Formula & System & Method & Remark & Result \\
\hline
reaction CuI* + Al* → AlI* + Cu* on Al/Cu-terminated θ-CuAl2(101) & - & RPBE//rev-vdW-DF2 & - & activation barrier from the separately adsorbed reactants 0.26 eV \\
Langmuir–Hinshelwood step RuF5* + H* → RuF4* + HF* on H-precovered (14.9 H per nm²), Al-terminated RuAl(100) & supercell area of 1.07 nm² & r2SCAN+rVV10//rev-vdW-DF2 & the same calculation in rev-vdW-DF2 missed its lab check on clean surfaces' barriers; the layer rearranges into a higher form than its reference, and a lower one may exist; only an estimate, as no saddle converged & activation barrier from the separately adsorbed reactants 3.29 eV \\
elementary step cyclo[C(CHO)CHCHCHCH]* + O* -> cyclo[C(CO)CHCHCHCH]* + OH* on the Ir(100) surface & - & rev-vdW-DF2 & this method missed its lab check & activation barrier from the separately adsorbed reactants 0.71 eV \\
reaction HfNF* + H* → HfN* + HF* on Hf/N-terminated HfN(100) & - & optB88-vdW//rev-vdW-DF2 & the same calculation in rev-vdW-DF2 missed its lab check; freeing the products takes more than this barrier; a lower minimum lies just before the saddle; only an estimate, as no saddle converged; a reactant or product has no intact minimum & activation barrier from the separately adsorbed reactants 2.88 eV \\
hfac* + O* → CF$_{3}$C(O)CC(CF$_{3}$)O* + OH* on Rh(100) & hfac: hexafluoroacetylacetonate & rev-vdW-DF2 & this method missed its lab check; the barrier may be too low, as DFT didn't follow the whole path & activation barrier from the separately adsorbed reactants 1.16 eV \\
reaction Co(EtCp)2* + H* → Co(EtCp)* + EtCpH* on Co/Si-terminated CoSi2(110) & EtCpH: 1-ethylcyclopentadiene & RPBE//rev-vdW-DF2 & DFT didn't follow the whole path & activation barrier from the separately adsorbed reactants 2.05 eV \\
reaction CHCHCHCHCCH* + O* → CHCCHCHCCH* + OH* on the W(110) surface & - & RPBE//rev-vdW-DF2 & - & activation barrier from the separately adsorbed reactants 1.74 eV \\
reaction MoCl$_{5}$* + H* → MoCl$_{4}$* + HCl* on Mo/Si-terminated tetragonal MoSi$_{2}$(110) & - & optB88-vdW//rev-vdW-DF2 & the same calculation in rev-vdW-DF2 missed its lab check; the saddle is only one stage's, and another may be higher; DFT didn't follow the whole path & activation barrier from the separately adsorbed reactants 1.99 eV \\
the reaction SiN(CH3)2* + H* → HN(CH3)2* + Si* on Si-terminated HfSi(210) (axes b < c < a) & - & r2SCAN+rVV10//rev-vdW-DF2 & the same calculation in rev-vdW-DF2 missed its lab check & activation barrier from the separately adsorbed reactants 1.60 eV \\
reaction of adsorbed H$_{2}$O with adsorbed Cl to give adsorbed HCl and adsorbed OH on Mo(321) pre-covered with 7.2 Cl atoms per nm² & 1.11 nm² cell & r2SCAN+rVV10//rev-vdW-DF2 & the same calculation in rev-vdW-DF2 missed its lab check on clean surfaces' barriers & activation barrier from the separately adsorbed reactants 0.91 eV; reverse activation barrier from the separately adsorbed products 0.06 eV \\
the reaction Ti(CH3CH(CH3)O)4* + H* → Ti(CH3CH(CH3)O)3* + CH3CH(CH3)OH* on Si/Ti-terminated Ti5Si3(0001) & - & r2SCAN+rVV10//rev-vdW-DF2 & the same calculation in rev-vdW-DF2 missed its lab check; run without spin, with rev-vdW-DF2's change with spin added; the program warned about an electronic state; the saddle is only one stage's, and another may be higher; a much lower path may exist; DFT didn't follow the whole path & activation barrier from the separately adsorbed reactants 2.95 eV \\
the reaction Ni(Me-amd)2* + H* → Ni(Me-amd)* + HMe-amd* on Ni(111) & HMe-amd: N,N'-dimethylacetamidine, Me-amd: N,N'-dimethylacetamidinate & r2SCAN+rVV10//rev-vdW-DF2 & the same calculation in rev-vdW-DF2 missed its lab check; its magnetic state may differ from rev-vdW-DF2's; the saddle is only one stage's, and another may be higher; DFT didn't follow the whole path & activation barrier from the separately adsorbed reactants 1.59 eV \\
reaction CH$_{2}$C(O)CHC(O)O* + O* → CHC(O)CHC(O)O* + OH* on the Pt(111) surface & - & RPBE//rev-vdW-DF2 & - & activation barrier from the separately adsorbed reactants 1.61 eV \\
reaction Ru(EtCp)2* + O* → Ru(cyclo[C(CH2CH3)CCHCHCH])(EtCp)* + OH* on Ru(10-15) precovered with 5.9 O per nm² & 1.69 nm² cell & optB88-vdW//rev-vdW-DF2 & the same calculation in rev-vdW-DF2 missed its lab check on clean surfaces' barriers; the layer rearranges into a higher form than its reference, and a lower one may exist; an adsorbate's ring lies on the surface, and has nearly left its metal; an adsorbed state may be short-lived; the search may have missed a lower arrangement of the layer & activation barrier from the separately adsorbed reactants 1.65 eV \\
the reaction SiH4* + F* → SiH3* + HF* on Si/Ti-terminated C54-TiSi2(131) (axes a < b < c) & - & r2SCAN+rVV10//rev-vdW-DF2 & the same calculation in rev-vdW-DF2 missed its lab check; a lower path, on which other bonds change too, may exist & activation barrier from the separately adsorbed reactants 1.93 eV \\
reaction Ta((CH3)3CN)(N(CH3)2)3(NH2)* + H* → Ta((CH3)3CN)(N(CH3)2)2(NH2)* + HN(CH3)2* on N-terminated ε-TaN(10-11) & - & RPBE//rev-vdW-DF2 & only an estimate, as no saddle converged; further bonds break past the saddle & activation barrier from the separately adsorbed reactants 1.92 eV \\
elementary step AlH(CH$_{3}$)$_{2}$I(ads) + Cu(ads) → Al(CH$_{3}$)$_{2}$I(ads) + CuH(ads) on η2-CuAl(001) (Al/Cu termination, axes b < c < a) & - & optB88-vdW//rev-vdW-DF2 & the same calculation in rev-vdW-DF2 missed its lab check; the saddle is only one stage's, and another may be higher; the barrier may be too low, as DFT didn't follow the whole path; DFT didn't follow the whole path & activation barrier from the separately adsorbed reactants 0.35 eV \\
step Al(CH$_{3}$)$_{2}$ClI* + ZrI$_{3}$* → Zr(CH$_{3}$)I$_{3}$* + Al(CH$_{3}$)ClI* on ZrAl$_{3}$(110) (D0_23 structure, Al-terminated) & - & rev-vdW-DF2 & this method missed its lab check; the barrier may be too low, as DFT didn't follow the whole path & activation barrier from the separately adsorbed reactants 0.94 eV \\
reaction MoCp2* + H* → Mo(Cp)* + CpH* on Si-terminated Mo5Si3(110) & - & RPBE//rev-vdW-DF2 & the saddle is only one stage's, and another may be higher; the barrier may be far too high, as the path may not begin at the reactant's lowest pose; DFT didn't follow the whole path; the saddle is mainly another motion than the bond's breaking & activation barrier from the separately adsorbed reactants 2.08 eV \\
reaction H2* + I* → HI* + H* on Sc/Si-terminated ScSi(010) (axes c < a < b) & - & optB88-vdW//rev-vdW-DF2 & the same calculation in rev-vdW-DF2 missed its lab check & activation barrier from the separately adsorbed reactants 1.95 eV \\
the reaction N2H4* + I* → NH2NH* + HI* on Cu(111) & - & rev-vdW-DF2 & this method missed its lab check; the path's real top is probably higher; a lower minimum lies just before the saddle; only an estimate, as no saddle converged & activation barrier from the separately adsorbed reactants 1.74 eV \\
reaction Ni(Cp)* + H* → Ni* + CpH* on Al-terminated NiAl(100) & - & r2SCAN+rVV10//rev-vdW-DF2 & the same calculation in rev-vdW-DF2 missed its lab check; the saddle is only one stage's, and another may be higher; DFT didn't follow the whole path & activation barrier from the separately adsorbed reactants 1.92 eV \\
CoH(PF$_{3}$)$_{4}$_ads + H_ads → Co(PF$_{3}$)$_{4}$_ads + H$_{2}$_ads on mixed Co/Si-terminated CoSi(100) pre-covered with 10.2 H per nm² & 1.56 nm² cell & optB88-vdW//rev-vdW-DF2 & the same calculation in rev-vdW-DF2 missed its lab check on clean surfaces' barriers & activation barrier from the separately adsorbed reactants 0.53 eV \\